First-principles data

Within HSE06 hybrid DFT, Na2PtBi in F-43m is found to have a volume of 20.8 Å3/atom.
ReOCl3 (rhenium oxytrichloride) in P42/mnm was studied in r2SCAN meta-GGA, where its volume equals 22.2 Å3/atom.
Within r2SCAN meta-GGA, KHg2 in Imma is found to have a density of 7.68 g/cm^3, a crystal binding energy relative to isolated atoms of 0.89 eV per atom and an electronic density of states at the Fermi level N(E_F) of 0.54 per eV per atom. Experiment gives it a density of 7.95 g/cm³ (α, KHg2 type, orthorhombic).
Within HSE06 hybrid DFT, Hg4AsCl4 in C2/m is found to have a calculated E_g^dir of 0.95 eV.